- Sr5Bi2OSe in P4/mmm: SevenNet-0 (machine-learned potential) elastic tensor component C44 1.61 GPa, νH 0.388, isotropic aggregate VP 2.963 km/s, isotropic aggregate VS 1.266 km/s, θD from elastic constants 133.4 K
- Y6Cu2ZnAg3 in I4mm: SevenNet-l3i5 (machine-learned potential) elastic tensor component C44 18.69 GPa, νH 0.362, isotropic aggregate VP 3.806 km/s, isotropic aggregate VS 1.768 km/s, θD from elastic constants 208.4 K
- La2PtSb2 in P63/mmc: SevenNet-l3i5 (machine-learned potential) elastic tensor component C44 28.34 GPa, νH 0.352, isotropic aggregate VP 3.445 km/s, isotropic aggregate VS 1.648 km/s, θD from elastic constants 178.0 K
- MgSc2N in P63/mmc: MACE-MPA-0 (machine-learned potential) elastic tensor component C44 10.56 GPa, νH 0.314, isotropic aggregate VP 5.837 km/s, isotropic aggregate VS 3.041 km/s, θD from elastic constants 386.6 K